Computed values

## Cs₂H₂Pd (space group No. 58), neutral missing Pd atom, 30-atom simulation cell
DFT (r2SCAN) results
avg. 1NN radial relaxation around the defect (+ outward, − inward): 0.244 angstrom
maximum host-atom displacement: 0.270 angstrom

## Cr3Si-type Nb₃Sb, neutral missing Nb atom, 32-atom simulation cell
DFT (r2SCAN) results
avg. 1NN radial relaxation around the defect (+ outward, − inward): 0.006 angstrom
maximum host-atom displacement: 0.047 angstrom

## In₂SSe₃Zn (space group No. 1), neutral Se-on-S antisite defect, 35-atom simulation cell
hybrid DFT (HSE06) results
avg. 1NN radial relaxation around the defect (+ outward, − inward): 0.053 angstrom
maximum host-atom displacement: 0.074 angstrom

## Sr2HfTiO6 (space group C2/m), neutral Hf-on-Sr antisite, 30-atom cell
DFT (r2SCAN) results
avg. 1NN radial relaxation around the defect (+ outward, − inward): -0.067 angstrom
maximum host-atom displacement: 0.731 angstrom